DFT results

| compound | case | method | remark | +1/-1 trap level above the valence band edge of amorphous Y$_{2}$O$_{3}$ [eV] |
|---|---|---|---|---|
| interstitial H near the interface of amorphous Y2O3 on amorphous SiO2 | 5.6 Å into the amorphous Y2O3 from interface 2, bonded to 1 O + 1 Y at charge +1, bonded to 4 Y at charge -2 | TASK | one site in one model; its depth differs with its charge; the same calculation in HSE06 missed its lab check | 2.14 |